Simulation summary

Calculations on a vacuum-separated ZrO₂ (101) slab containing 2 cation planes and constructed from the tetragonal structure (space group P42/nmc) (planes indexed using lattice constants 3.6, 3.6, 5.2 Å, after adsorption of 4 H₂O on each face of the 45 Å² cell) with r²SCAN+rVV10 (remark: not checked against measurements; sensitive to the arrangement of H; the k-mesh can miss a band edge) yield an electron affinity from the bulk CBM, averaged over both surfaces of 1.43 eV.
Calculations on a freestanding Hf₀.₅Zr₀.₅O₂ membrane with (100) faces and 6 cation layers, derived from the centrosymmetric Pbcn polymorph (indexing cell: 4.9 × 5.7 × 5.2 Å, cation order: alternating Hf/Zr planes, H₂O coverage: 2 per 30 Å² cell on each face) with HSE06 on r²SCAN+rVV10 geometries (remark: not checked against measurements; sensitive to the arrangement of H; the k-mesh can miss a band edge) yield an electron affinity from the bulk CBM, averaged over both surfaces of 2.00 eV.
Calculations on a freestanding (101)-oriented rutile TiO₂ (P42/mnm) film 6 cation layers thick (-2% equibiaxial strain, adsorbate-free) with r²SCAN+rVV10 (remark: not checked against measurements; the k-mesh can miss a band edge) yield an electron affinity from the bulk CBM, averaged over both surfaces of 4.75 eV.
Calculations on a freestanding HfO₂ membrane with (111) faces and 5 cation layers, derived from the polar oIII polymorph (Pca2_1) (P ∥ c, 1 HF(ads) per face, 45 Å² cell) with r²SCAN+rVV10 (remark: not checked against measurements; sensitive to the arrangement of H; the k-mesh can miss a band edge) yield an E_vac − E_CBM(bulk) at the positive polar face of 1.67 eV and an electron affinity from the bulk CBM at the negative polar surface of 3.86 eV.
With one-shot HSE06 on r²SCAN+rVV10 orbitals and geometries, we obtain for the 9-cation-layer free-standing (100) slab of NaCl-type GaN (Fm-3m) (without adsorbed species) (remark: not checked against measurements; the k-mesh can miss a band edge) an electron affinity from the bulk CBM, averaged over both surfaces of 3.55 eV.
With r²SCAN+rVV10, we obtain for a free-standing α-Al₂O₃(011̄2) thin film (corundum, R3̄c, 8 cation layers) (Miller indices based on a 4.8 × 4.8 × 13.0 Å unit cell, relaxed in-plane lattice constants, areas taken before relaxation, unpassivated) (remark: not checked against measurements; the k-mesh can miss a band edge) an electron affinity from the bulk CBM, averaged over both surfaces of 0.09 eV.
With r²SCAN+rVV10, we obtain for a free-standing α-Ga₂O₃(112̄0) thin film (corundum, R3̄c, 3 cation layers) (hkl relative to a 5.0 Å × 5.0 Å × 13.4 Å cell, unpassivated) (remark: not checked against measurements; it may have no barrier to the lower form; only metastable; the k-mesh can miss a band edge) an electron affinity from the bulk CBM, averaged over both surfaces of 5.19 eV.